Calculated properties

non-crystalline SiO₂ carrying 4.1 Si-CH₃ terminations per nm² of surface, C atom (in C5H8O2; bonded to H and 2 C, and to C of the surface) of reacted acetylacetone (enol) (turned into C6H11O2 (with CH3 from the slab, on Si)), surface coverage 0.69 nm⁻²; HSE06 ΔSCF on r²SCAN+rVV10 geometries (remark: its lab check passed, but had no case like this; one small patch, and a learned potential made the glass; other products may be lower); C 1s BE (vs. E_vac of the adsorbate-free surface, one-point calibration to experiment): 289.63 eV